Computed values

## ferroelectric orthorhombic hafnium(IV) oxide, Zr_Hf–O_i, charge -1, spin 1/2, about C1 symmetry, nucleus: Hf with 8 O at 2.02 to 2.88 Å, 2.88 Å from the atom with the most spin
r2SCAN on HSE06 geometries results
remark: this charge is never the stable one; the electron may be partly the host's own
net spin on the atom (in its Voronoi cell): -0.008 electrons

## c-elemental silicon, Cl_Si defect, charge 0, spin 1/2, about C1 symmetry, nucleus: Si with 4 Si at 2.35 to 2.36 Å, 3.63 Å from the atom with the most spin
PBEsol on HSE06 geometries results
remark: may be spin-contaminated
net spin on the atom (in its Voronoi cell): 0.025 electrons

## 4H-carborundum, O_C–Ti_Si, 4H polytype, charge -1, spin 1/2, on the hexagonal site of C and the quasi-cubic site of Si, about Cs symmetry, nucleus: Si with 3 C at 1.88 to 1.93 Å and 1 Ti at 2.61 Å, 2.61 Å from the atom with the most spin
HSE results
net spin on the atom (in its Voronoi cell): 0.002 electrons
net s spin on the atom (in its PAW sphere): -0.008 electrons
net p spin on the atom (in its PAW sphere): -0.014 electrons
net d spin on the atom (in its PAW sphere): 0.006 electrons